According to r2SCAN+rVV10, SeS2 (C2) (-2% (010) biaxial strain) has an elastic strain energy of 4.285 meV/atom and an average in-plane stress (σ_xx + σ_yy)/2 (tensile > 0) of -1.365 GPa.